Q: What does LAK give for Pt5Se4 (space group P21/c) (r2SCAN structure, axes b < a < c)?
A: The resistivity-mean free path product ρλ in the constant-λ approximation (from the orientationally averaged conductivity) is 24.3 ×10⁻¹⁶ Ω m².

Task: estimate the r2SCAN with semicore states result for an O atom (bonded to 4 In at 2.08 to 2.19 Å) in a-In–Ga–Zn–O with cation ratio In:Ga:Zn = 4:2:3 (no defects, quench #2) (remark: such values missed their lab check; a learned potential made the glass).
Answer: electric quadrupole coupling constant C_Q of the O-17 nucleus 1.13 MHz

Task: estimate the rev-vdW-DF2//r2SCAN+rVV10 result for the reaction BH3(g) → BH2* + H* (dissociative adsorption; BH2 goes to the Sb atom and H to the Si atom) at the two atoms of one dimer (bare Si and bare Sb) on clean Si(001) 2×1 (A = 2.36 nm² per surface cell) (remark: not checked against measurements; other bonds change too).
Answer: energy of reaction, from isolated reactants to product -1.40 eV

Task: estimate the HISS result for a Si dangling bond with two Ge back bonds and one Si back bond near the interface between a HfO2/SiO2 stack and Si0.75Ge0.25(001) strained to the Si lattice constant (0.6 Å into the Si0.75Ge0.25 from interface 4, the lower (001) face of Si0.75Ge0.25 against SiO2, total charge +1, reaction: Si-H + H in a bond of the channel → bare Si + H2) (remark: one path at one site in one model; an end point may not be fully relaxed; the same calculation in HSE06 missed its lab check).
Answer: relative IS energy (reference: neutral dangling bond alone + H2 gas + hole at Ev of Si0.75Ge0.25) -0.23 eV and E_saddle w.r.t. isolated dangling bond (q = 0) + H2(g) + hole at the Si0.75Ge0.25 VB edge 0.66 eV

Task: estimate the r2SCAN+rVV10 result for the band of the antisymmetric N-H stretch of NH2 bonded to Si (4 modes per cell) at the reacting site before the step N-H* + MoO2Cl2 → N-MoO2Cl* + HCl on Si(100)-2×1 saturated with one NH2 and one H per dimer (NH2 groups aligned on one side of the row) (in-plane cell area of 1.2 nm²).
Answer: ω_harm (intensity-weighted mean) 3566 cm-1, anharmonic wavenumber estimated from a Morse potential 3407 cm-1 and harmonic freq. (deuterated, H → D) 2628 cm-1

Q: What does transition-state theory on optB88-vdW//r2SCAN+rVV10 give for bis(cyclopentadienyl)ruthenium adsorbed on a full inhibitor layer of aniline (bound by aniline → C6H6N* + ½ H2; 4.5 per nm²) on bare TiN(100) (1.78 nm² cell) (remark: not checked against measurements; its electronic state is in doubt; with estimated vibrations)?
A: The Arrhenius desorption activation energy of the intact molecule at 250 °C is 0.55 eV, the common logarithm of k_des in s⁻¹ for the molecularly adsorbed species leaving intact at 150 °C is 9.7, the common logarithm of k_des in s⁻¹ for the molecularly adsorbed species leaving intact at 250 °C is 11.0 and the common logarithm of k_des in s⁻¹ for the molecularly adsorbed species leaving intact at 350 °C is 11.9.

Q: What does HSE06 (relaxed in HSE06) give for an O vacancy in amorphous In-Zn oxide (In:Zn = 2:1) (168-atom sample no. 8) (remark: a learned potential made the glass; not checked against measurements; the highest saddle's energy is only estimated; corrected for the glass's own relaxation)?
A: The activation energy for long-range migration out of the deepest trap site, charge +2 is 1.48 eV.

Q: What does transition-state theory on r2SCAN+rVV10 give for the reaction [C5H7O2]* + Mo(cht)(CO)3 → [C5H7O2]Mo(cht)(CO)2* + CO (Mo(cht)(CO)3 = tricarbonyl(cycloheptatriene)molybdenum) at a full inhibitor layer of acetylacetone (enol) (bound by Hacac + OH* → C5H7O2* + H2O; 3.6 per nm²) on a-Al2O3 with an OH site density of 7.2 sites/nm² (supercell area 1.11 nm², p_gas = 10 Pa) (remark: not checked against measurements; an unconfirmed saddle; one patch of a glass that a learned potential made; the separated products may be too high; the slab has a lower form; with estimated vibrations)?
A: The log10 of the site-normalized net reaction rate in s⁻¹ at 150 °C, with competing channels neglected is -17.0, the log10 of the site-normalized net reaction rate in s⁻¹ at 250 °C, with competing channels neglected is -13.7 and the log10 of the site-normalized net reaction rate in s⁻¹ at 350 °C, with competing channels neglected is -11.5.